Simulation summary

m-ZrO2(-111), clean surface, reaction Zr* + 4 CH3OH(g) → Zr vacancy holding 4 H + Zr(OCH3)4(g) at a top Zr atom (originally bonded to 6 O), 1.33 nm² cell | rev-vdW-DF2//r2SCAN+rVV10 (remark: r2SCAN+rVV10 missed its lab check on which materials etch) | ΔE_overall per atom removed -0.61 eV
3C-SiC(001)-2×1 with H on all other surface sites, reaction SiCl2(g) + CH3* → CH2(SiHCl2)* (insertion in a surface bond) at a surface Si atom, a neighbouring Si bears H, 1.52 nm² cell | RPBE//r2SCAN+rVV10 (remark: not checked against measurements) | Ea from the adsorbed state 1.83 eV | transition-state energy relative to the separated reactants 2.08 eV | barrier for the reverse reaction 3.06 eV | overall kinetic barrier (largest cumulative energy climb between any state and a later one) 2.08 eV
Langmuir–Hinshelwood reaction of H2O* with O* giving 2 OH* on Si/Ti-terminated Ti5Si3(0001) | harmonic transition-state theory on optB88-vdW//rev-vdW-DF2 (remark: the same calculation in rev-vdW-DF2 missed its lab check on barriers; the program warned about an electronic state; the barrier may be too low, as DFT didn't follow the whole path) | lg(k_rev/s⁻¹) at 300 °C, site-normalised, unit coverages 2.8
SiO2 glass with six Si atoms per OH group (represented by Si36O75H6), reaction Si-OH + CH3OH → Si-OCH3 + H2O of one molecule with one Si-OH bond, at one 1.61 Å bond picked as typical, with the attacked Si bonded to 4 O, and the leaving O to 1 H and 1 Si at an angle of 122° to the bond, with the molecule beside it, before it reacts | r2SCAN+rVV10 (remark: the glass is a bond-switching model) | distance between the attacked Si and the leaving O 1.61 Å | separation between the Si under attack and the incoming molecule's O 5.30 Å | distance between the O of the molecule and the transferred H 0.97 Å | distance between the leaving O and the transferred H 5.59 Å
MgO (Fm-3m), B_Mg–N_O pair, charge 0, Cs symmetry, local vibrational mode: the 2nd highest of 4 | PBEsol at r2SCAN's lattice (remark: its lab check passed, but had no case like this) | harmonic vibrational wavenumber 938 1/cm
single In adatom on one-layer MoSe2 | r2SCAN+rVV10 (remark: this method missed its lab check on barriers; the program warned about an electronic state) | minimum activation energy for surface diffusion by hopping 0.097 eV
OH-terminated α-cristobalite SiO2(101) bearing 4.9 single Si–OH groups per square nanometer, C atom (in CH3O3Zn; bonded to 3 H and O) of the adsorbed product of the step O-ZnMe* + O3 → O-Zn(OOOMe)* (earlier: ZnMe2 binds at O-H and loses Me as CH4), coverage 0.61 per nm² | HSE06 ΔSCF on r2SCAN+rVV10 geometries (remark: not checked against measurements; the product may have lower forms) | core-level C 1s binding-energy shift (relative to C bonded to 3 H and Zn in gaseous ZnMe2) 3.00 eV
ZB GaAs, Be_Ga–Ga_As pair, charge -1 | r²SCAN | average net Bader charge of 2 arsenic atoms at a distance of 5.1 Å from the defect centre -0.67 e | As Bader charge (one atom, 5.2 Å from the defect center) -0.67 e